Simulation summary

According to HISS, Zr4N2O5 (I4cm) has a calculated smallest direct gap of 4.468 eV and a hole mass (harmonic mean over directions) of 1.547 m_e.